First-principles data

In4GaAs2Sb3(11-20) surface (R3m, no. 160), film thickness 8.9 Å by PBE (remark: doubtful: it includes the strain energy of another functional's geometry) -> surface energy 0.37 J m⁻²
Sr2InSbN4(100) surface (C2/m, no. 12), film thickness 11.6 Å by WC -> calculated E_gap 0.00 eV
In3AlGa2N6 (Cm, no. 8) by HSE06+D4 (remark: doubtful: it includes the strain energy of another functional's geometry) -> mixing energy relative to InGaN2 and InAlN2 in the R3m structure -0.830 meV atom⁻¹
ordered Hf0.5Zr0.5C(110) surface (P4/mmm, no. 123), film thickness 9.3 Å by PW91 -> calculated E_gap 0.00 eV
Li3PS2Se2 (C2), neutral Li vacancy (site 1 of 2), 32-atom cell by WC -> net spin magnetisation per cell 1 Bohr magnetons, maximum spin magnetic moment on a single atom 0.165 Bohr magnetons
Hf3ZrN4 (Pm-3m) by PBE -> cell volume per atom 11.8 Å3/atom
SnGe2O6 (C2, no. 5) by vdW-DF -> heat of formation -1.44 eV per atom
InGaSSe (R3m), sheet, 2 layers by rSCAN (remark: doubtful) -> ionization potential 6.11 eV